First-principles data

Sc2Ti3Ir in R-3m
functional: LDA (VWN)
magnetic moment per atom: 0.24 Bohr magnetons per atom

Au2Ni3 in I4/mmm, under 3 GPa pressure
functional: PBEsol+SOC
magnetic moment per atom: 0.23 Bohr magnetons per atom

CrPt in P4/mmm
functional: DFT (LDA)
remark: not the ground state; doubtful
magnetic moment per atom: 0.10 Bohr magnetons per atom

Co4Al3Ge in P4/mmm
functional: hybrid DFT (HSE06)
magnetic moment per atom: 0.32 Bohr magnetons per atom